{"compound": "SrO (100) (Fm-3m) on 4H SiC (11-20)", "method": "r²SCAN+rVV10 with HSE06 band edges", "VBO (SrO relative to SiC) [eV]": -3.70, "CBO (SrO relative to SiC) [eV]": -2.07}
{"compound": "Ag5SbS4 (110) (Cmc21) on Sb2Te3 (0001) (R-3m)", "method": "r²SCAN+rVV10 with HSE06 band edges", "VBO (Ag5SbS4 relative to Sb2Te3) [eV]": -1.17, "CBO (Ag5SbS4 relative to Sb2Te3) [eV]": 0.0939}
{"compound": "Pmc21 InGaN2(110) [wurtzite (10-10)] on Pmc21 AlInN2(110) [wurtzite (10-10)], fit 2", "method": "r²SCAN+rVV10 with HSE06 band edges", "VBO (InGaN2 relative to AlInN2) [eV]": 0.366, "CBO (InGaN2 relative to AlInN2) [eV]": -0.555}
{"compound": "ZnAs2 (100) (P21/c) on BaTiO3 (100) (Amm2)", "method": "r²SCAN+rVV10 with HSE06 band edges", "VBO (ZnAs2 relative to BaTiO3) [eV]": 3.10, "CBO (ZnAs2 relative to BaTiO3) [eV]": 0.466}